DFT results

| crystal | system | method | remark | O 1s binding energy shift in the initial-state approximation, relative to the O mean in the pristine film [eV] | initial-state contribution to the O 1s binding energy shift, referenced to the same atom with no defect present [eV] |
|---|---|---|---|---|---|
| amorphous InGaZnO4 | O atom (bonded to 1 In, 1 Ga and 1 Zn; 2.44 Å from the defect) at an O vacancy holding two H (charge 0; as two H on metals; the missing O was bonded to 1 In, 1 Ga and 1 Zn; nearest metals Ga at 1.9 Å, Zn at 2.3 Å, In at 2.5 Å, Ga at 2.8 Å and Ga at 3.1 Å) | r2SCAN | not checked against measurements; a learned potential made the glass; includes a lasting rearrangement of the glass; with the core hole its sign may differ | -0.18 | -0.05 |